Simulation summary

We ran r2SCAN on HSE06 geometries on a complex of the C interstitial and the N interstitial (C_i–N_i) in diamond cubic Si (charge 0, spin 1/2, about Cs symmetry, nucleus: Si with 4 Si at 2.33 to 2.36 Å, 3.15 Å from the atom with the most spin, mean of 2 alike) and found that its Voronoi spin population of the atom is 0.036 electrons.